Computed values

At the DFT (PBEsol) level, Hf4CN2 in I-4m2, No. 119 shows an a-axis length of 4.519 Å and a lattice parameter c of 9.117 Å.
According to DFT (PBEsol), Mn substituting for Ti (site 6 of 8) in Ti4AlCN2 in P3m1 (12.5% Mn) (remark: doubtful) has an a-axis length of 3.004 Å, a lattice parameter c of 22.74 Å, an average bond length at the dopant site (6 nearest neighbors) of 2.019 Å and a relative change in volume per atom of -1.625 %.
At the DFT (PBEsol) level, LaSn2 in Cmmm, No. 65 shows an a-axis length of 4.539 Å, a unit-cell parameter b of 15.62 Å, a lattice parameter c of 4.703 Å, a crystallographic density Dx of 7.497 g/cm3, a mean distance to the closest neighbouring atom of 3.207 Å and a minimum distance between any two atoms of 3.145 Å.
At the DFT (r2SCAN) level, a fluorine-on-oxygen substitution (next to 4 Zn) in CdZnO2 in P3m1, No. 156 (on 1 of 16 sublattice sites) shows an a-axis length of 3.410 Å, a lattice parameter c of 11.30 Å, an average bond length at the dopant site (4 nearest neighbors) of 2.212 Å and a relative change in volume per atom of 1.158 %.
According to DFT (PBEsol), InGa2SbAs2 in P3m1, No. 156 has an a-axis length of 4.218 Å and a lattice parameter c of 10.34 Å.
According to DFT (PBEsol), VCo4Ni3Si4 in Pm has an a-axis length of 4.921 Å, a unit-cell parameter b of 3.651 Å and a lattice parameter c of 7.173 Å.
At the DFT (r2SCAN) level, a germanium-on-silicon substitution (site 1 of 2) in PtPdSi2 in P21/m, No. 11 (dopant: Ge, 6.25%) shows an a-axis length of 5.597 Å, a unit-cell parameter b of 3.570 Å, a lattice parameter c of 6.023 Å, an average bond length at the dopant site (8 nearest neighbors) of 2.656 Å and a relative change in volume per atom of 0.588 %.
At the DFT (PBE) level, Sn substituting for Ti (site 1 of 2) in Zr2Ti3N5 in C2/m (1 in 9) shows an a-axis length of 10.42 Å, a unit-cell parameter b of 3.142 Å, a lattice parameter c of 7.696 Å, an average bond length at the dopant site (6 nearest neighbors) of 2.215 Å and a relative change in volume per atom of 2.330 %.
According to DFT (PBE), a gallium-on-platinum substitution (next to 2 Ge, 2 Ni, 2 Pt and 4 Si) in PtNiGeSi in Pm, No. 6 (on 1 of 8 sublattice sites) has an a-axis length of 5.374 Å, a unit-cell parameter b of 3.633 Å, a lattice parameter c of 6.037 Å, an average bond length at the dopant site (10 nearest neighbors) of 2.710 Å and a relative change in volume per atom of 0.984 %.
According to PBE+D3(BJ), TaW2MoSe8 in Pmm2 has an a-axis length of 3.319 Å, a unit-cell parameter b of 12.66 Å and a lattice parameter c of 5.751 Å.
At the DFT (PBEsol) level, a gallium-on-germanium substitution (site 1 of 2) in SnGe2N4 in P21/m, No. 11 (on 1 of 12 sublattice sites) shows an a-axis length of 8.298 Å, a unit-cell parameter b of 3.188 Å, a lattice parameter c of 8.331 Å, an average bond length at the dopant site (4 nearest neighbors) of 1.911 Å and a relative change in volume per atom of 0.451 %.
According to DFT (PBEsol), In2GaAlAs4 in Pmm2, No. 25 has an a-axis length of 4.150 Å, a unit-cell parameter b of 8.308 Å, a lattice parameter c of 5.886 Å, a crystallographic density Dx of 5.122 g/cm3, a mean distance to the closest neighbouring atom of 2.511 Å and an average distance d_avg from As to the 4 nearest atoms of 2.547 Å.
According to DFT (PBEsol), a gold-on-palladium substitution (next to 2 In, 3 Mn, 1 Pd and 6 Rh) in MnRh2Pd2In in Pm, No. 6 (dopant: Au, 25%) has an a-axis length of 5.518 Å, a unit-cell parameter b of 3.933 Å, a lattice parameter c of 8.254 Å, an average bond length at the dopant site (12 nearest neighbors) of 2.769 Å and a relative change in volume per atom of 1.461 %.
At the DFT (PBEsol) level, GeSi2 in P1, No. 1 shows an a-axis length of 3.895 Å, a unit-cell parameter b of 6.747 Å and a lattice parameter c of 10.29 Å.
According to DFT (PBEsol), a bismuth-on-sulfur substitution (site 1 of 3) in In4SeS3 in Pm, No. 6 (on 1 of 12 sublattice sites) has an a-axis length of 4.363 Å, a unit-cell parameter b of 4.037 Å, a lattice parameter c of 10.93 Å, an average bond length at the dopant site (3 nearest neighbors) of 2.879 Å and a relative change in volume per atom of 1.111 %.
According to DFT (PBEsol), B substituting for C in Si3CGe2 in I-4m2 (1 in 5) has an a-axis length of 3.607 Å, a lattice parameter c of 15.81 Å, an average bond length at the dopant site (4 nearest neighbors) of 2.127 Å and a relative change in volume per atom of 1.096 %.